PBEsol gives Al1 In1 O4 Zn1 in Imma a formation energy of -2.07 eV per atom.
LDA gives S1 Se1 Zr1 in P3m1 a formation energy of -1.52 eV per atom.